DFT results

Formula & Symmetry & Case & Method & Remark & Equilibrium activation enthalpy of vacancy-assisted diffusion, with its most stable site as the zero of energy [eV] \\
\hline
Ti & P63/mmc & dissolved La & r2SCAN & this method missed its lab check on differences between solutes & 2.40 \\
Hf & P63/mmc & dissolved Bi & PBEsol on r2SCAN geometries & the same calculation in r2SCAN missed its lab check on differences between solutes & 2.90 \\
Nb & No. 229 & solute Na atoms & r2SCAN & this method missed its lab check on differences between solutes & 2.95 \\
Os & No. 194 & solute Ag atoms & r2SCAN & this method missed its lab check on differences between solutes & 5.88 \\